DFT results

Formula  Case  Method  Remark  Result
SiHCl3/C54-TiSi2(111) (Si termination, N(CH3)2 precoverage 3.7 nm⁻²)  supercell area of 1.36 nm²  rev-vdW-DF2  this method missed its lab check on clean surfaces; a pose with a barely broken bond is lower; an adsorbed state may be short-lived  change in adsorption energy from the clean surface (positive if weaker) -0.02 eV
α-cristobalite SiO2(101) with a single-silanol density of 4.9 nm⁻²  band of the Si-O stretch of OH bonded to Si (mixed with the bend of OH bonded to Si; motion of the slab's own bonds; 5 modes per cell) at the reacting site before the step O-H* + Hf(NEt2)4 → O-Hf(NEt2)3* + HNEt2, 1.6 nm² surface cell  GGA-PBEsol  -  mean length of the stretching bonds 1.641 Å